Q: What does PBEsol ΔSCF on r2SCAN geometries give for interstitial H in MgO in Fm-3m (charge -1, atom: Mg with 1 H at 1.76 Å and 6 O at 2.14 to 2.25 Å, 1.8 Å from the defect) (remark: such values missed their lab check, which had only other elements; the frozen core may make Mg's shifts 10 to 20% too large)?
A: The Mg 2p XPS chemical shift relative to the defect-free host is -0.43 eV.